Simulation summary

Crystal; Symmetry; System; Functional; Remark; Result
rock-salt scandium nitride; -; (001) facet, 6.7 Å slab; DFT (PBE); doubtful: it includes the strain energy of another functional's geometry; surface energy 1.2 J/m²
orthorhombic OsB2; Pmmn; Mn substituting for Os, 1 in 8; DFT (PBEsol); -; density of states within about 0.4 eV of the Fermi level 0.230 states/eV per atom
WMo2Ni2; C2/m; (100) facet, 15.9 Å slab; PET-OMat-S (machine-learned potential); -; surface energy 2.7 J/m²
cubic indium germanate; -; v_O[0] defect (4-fold site), 44-atom host supercell; r2SCAN+rVV10; -; computed gap between filled and empty levels 2.000 eV